First-principles data

(001)-oriented Ca4O3F2 surface (C2/m, no. 12), 14.3 Å thick layer; DFT (PBEsol); E_surf 0.37 J/m^2
(001)-oriented monoclinic wolframite-type CuWO4 surface, 10.0 Å thick layer; AM05 (remark: not the ground state; doubtful: it includes the strain energy of another functional's geometry); E_surf 0.89 J/m^2
(11-20)-oriented SrCoAsO6 surface (P312, no. 149), 4.9 Å thick layer; GAM (remark: doubtful: it includes the strain energy of another functional's geometry); E_surf 0.41 J/m^2
Ga3NPAs (Imm2), (010) surface, 7.4 Å film; mBEEF (remark: doubtful: it includes the strain energy of another functional's geometry); E_surf 0.63 J/m^2
Y2AgSe (Cmcm), (110) surface, 7.8 Å film; DFT (PBEsol); E_surf 1.24 J/m^2
(11-20)-oriented Sr2PdAl surface (R3m, no. 160), 17.4 Å thick layer; SG4 (remark: doubtful: it includes the strain energy of another functional's geometry); E_surf 0.69 J/m^2
(110)-oriented RhNi3Al4 surface (P4/mmm, no. 123), 4.1 Å thick layer; HSEsol (remark: doubtful: it includes the strain energy of another functional's geometry); E_surf 2.07 J/m^2
(11-20)-oriented In2Al2AsSb3 surface (P3m1, no. 156), 4.4 Å thick layer; DFT-LDA (remark: doubtful: it includes the strain energy of another functional's geometry); E_surf 0.53 J/m^2
(100)-oriented Au4Ag5In surface (C2/m, no. 12), 14.5 Å thick layer; SG4 (remark: doubtful: it includes the strain energy of another functional's geometry); E_surf 1.19 J/m^2
Mg2Au2Ag3 (C2/m), (100) surface, 8.8 Å film; r2SCAN meta-GGA; E_surf 1.15 J/m^2
(10-11)-oriented Mo6Cr7 surface (R-3m, no. 166), 8.2 Å thick layer; r2SCAN meta-GGA; E_surf 3.26 J/m^2
(100)-oriented Pd7GaAs2 surface (I4/mmm, no. 139), 3.9 Å thick layer; r2SCAN+SOC (remark: doubtful: it includes the strain energy of another functional's geometry); E_surf 1.16 J/m^2